DFT results

compound; space group; system; theory; remark; result
Mg2EuH6; P4/mmm, #123; neutral Eu-on-Mg antisite (Eu_{Mg}), calculated in a cell of 36 atoms; r2SCAN+SOC; doubtful; "total spin moment m_s of the cell 34.89 μB; maximum atom-resolved spin moment 6.544 μB; maximum on-site orbital magnetic moment (absolute value) 0.190 μB"
Al4Ga3P6As; R3m, #160; neutral Al vacancy (V_{Al}) (site 4 of 4), calculated in a cell of 42 atoms; r2SCAN meta-GGA; doubtful: the moment doesn't fit the electron count, so bands are partly filled on this k-mesh; "total spin moment m_s of the cell 2.75 μB; maximum atom-resolved spin moment 0.393 μB"
Pt2B; P63/mmc, #194; Co incorporated on the Pt sublattice (Co_{Pt}), 1 in every 16 substituted; DFT (PBEsol); doubtful; total spin moment m_s of the cell 1.167 μB
kesterite-type ZnCu2GeS4; -; P incorporated on the Ge sublattice (P_{Ge}), 1 in every 5 substituted; vdW-DF2; doubtful: the moment doesn't fit the electron count, so bands are partly filled on this k-mesh; "total spin moment m_s of the cell 0.725 μB; maximum atom-resolved spin moment 0.083 μB"